{"compound": "low-cristobalite SiO2(101) carrying 4.9 single (Q³) SiOH groups per 100 Å²", "system": "reaction O-H* + GeCl4 + pyridine → O-GeCl3* + pyridine·HCl (first ligand exchange), 1.63 nm² cell", "method": "HSE06-D3(BJ)//r2SCAN+rVV10 with a ωB97M-V cluster correction", "remark": "not checked against measurements", "joint adsorption energy of both molecules before reaction, negative if bound [eV]": -1.37, "reaction energy after byproduct desorption, relative to the separated reactants [eV]": -0.33, "reaction energy ΔE from non-interacting reactants to adsorbed products, desorption not included [eV]": -1.75, "E_des of the gas-phase product [eV]": 1.42}